{"formula": "Cu at the coincidence interface of Ru(0001) with N-terminated wurtzite AlN(000-1)", "case": "one solute atom per 0.76 nm², matched at 4:3 surface cells, rotated by 30°, AlN strained by 0.5% and 0.5%", "xc": "r2SCAN", "remark": "not checked against measurements; an idealized interface, with no sites tried inside the AlN; includes a transfer of charge that parted faces wouldn't have", "free-surface segregation energy of a solute from a substitutional site in bulk Ru to the AlN fracture surface (negative if bound) [eV]": -1.06}
{"formula": "the reaction SiClN(CH3)2* → SiN(CH3)2* + Cl* on Co/Si-terminated CoSi(100)", "xc": "optB88-vdW//rev-vdW-DF2", "remark": "the same calculation in rev-vdW-DF2 missed its lab check; the saddle has no imaginary mode on a rigid slab; an earlier saddle may be higher", "activation energy from the adsorbed reactant [eV]": 0.42}
{"formula": "[Bi(C2H5O7P2)(OH)(H2O)4]⁻ in aqueous solution", "case": "distorted pentagonal bipyramidal, singlet, ligand bound by 2 phosphoryl O, protonated at alcohol O and phosphoryl O; ligand, in any protonation state: 1-hydroxyethane-1,1-diphosphonate", "xc": "B3LYP-D4/C-PCM with no outer waters", "shortest bond length from Bi to the ligand's phosphoryl O [Å]": 2.259, "longest bond length from Bi to the ligand's phosphoryl O [Å]": 2.310, "bismuth–hydroxide bond length [Å]": 2.147, "d_min(Bi–OH2) [Å]": 2.634, "longest Bi–OH2 bond length [Å]": 2.888}
{"formula": "ligand redistribution InCl3(g) + BH3(g) → InHCl2(g) + BH2Cl(g)", "xc": "CCSD(T)//ωB97X-D3(BJ)", "remark": "not checked against measurements", "heat of reaction ΔH at 298 K [kJ mol⁻¹]": -6.2}
{"formula": "the product complex of the gas-phase protolysis Mo(CH2CHCH2)Cp(CO)2 + HCl → MoCpCl(CO)2 + CH3CHCH2", "case": "singlet", "xc": "ωB97M-V//ωB97X-D3(BJ)", "remark": "not checked against measurements", "ΔH_298 with respect to the isolated reactants [kJ mol⁻¹]": -79.7}
{"formula": "1L-MoSSe on 1L-MoSe2 (AbA/CaC, S-Mo-Se bottom to top)", "case": "atomic planes listed from the bottom, A/B/C for anions, layers strained to share one in-plane unit cell", "xc": "HSE06 on r2SCAN+rVV10 geometries", "remark": "not checked against measurements", "calculated bandgap [eV]": 1.11}
{"formula": "4H-silicon carbide", "case": "tungsten interstitial (W(i)), 4H polytype, charge +1, spin 1/2, about C3v symmetry, nucleus: Si with 4 C at 1.77 to 2.05 Å and 1 W at 2.21 Å, 2.21 Å from the atom with the most spin, mean of 3 alike", "xc": "PBEsol on HSE06 geometries", "N↑ − N↓ in the atom's Voronoi cell [electrons]": 0.023}
{"formula": "single Pt atom on suspended single-layer 1T-PtS2 with one V_S in the top face", "case": "relaxed adsorption geometry, approach from above", "xc": "r2SCAN+rVV10", "remark": "this method missed its lab check", "z coordinate relative to the sheet's mid-plane [Å]": 1.47}
{"formula": "nickel monosilicide", "sg": "Pnma", "case": "(011) facet, outer planes as cut: Si2/Ni2/Ni2/Si2 at depths of 0.0/0.8/1.1/1.9 Å, axes: 5.2 × 3.4 × 5.6 Å", "xc": "optB88-vdW//rev-vdW-DF2", "remark": "not checked against measurements", "specific surface energy [J/m²]": 1.66}
{"formula": "silicon", "sg": "Fd-3m", "case": "Ni in an interstitial site at the coherent twin boundary with (111) twin plane, q = 0, with respect to the lowest-energy site in the bulk", "xc": "r2SCAN (VASP)", "remark": "not checked against measurements", "segregation energy at a site with 2 silicon neighbours, 0.0 Å from the fault centre [eV]": -0.347, "segregation energy at a site with 6 silicon neighbours, 1.4 Å from the fault centre [eV]": -0.123, "segregation energy at a site with 6 silicon neighbours, 3.0 Å from the fault centre [eV]": -0.020, "segregation energy at a site with 6 silicon neighbours, 6.4 Å from the fault centre [eV]": 0.002, "segregation energy at a site with 4 silicon neighbours, 9.0 Å from the fault centre [eV]": 0.118, "segregation energy at a site with 6 silicon neighbours, 9.4 Å from the fault centre [eV]": 0.009}
{"formula": "rhodium vacancy on the Rh/Si-terminated (101) face of RhSi in the MnP structure", "case": "surface reconstructed within the as-cleaved cell, lowest-energy structure found", "xc": "r2SCAN + transition-state theory with r2SCAN vibrations", "remark": "this method missed its lab check on pure metals' adatoms; a lower path may exist", "log10[D_d (cm²/s)] across [010] at T = 300 °C": -24.0, "log10 surface mass diffusivity δD [cm³/s], stoichiometric crystal, across [010], 100 °C": -60.5, "log10 surface mass diffusivity δD [cm³/s], stoichiometric crystal, across [010], 300 °C": -42.3, "log10 surface mass diffusivity δD [cm³/s], stoichiometric crystal, across [010], 400 °C": -37.2}
{"formula": "dissociative electron capture by gaseous CClBr2I to give CClBrI + Br⁻", "xc": "r2SCAN-D4//ωB97X-D3(BJ)", "remark": "not checked against measurements", "thermodynamic threshold (T = 0 K) [eV]": -1.27}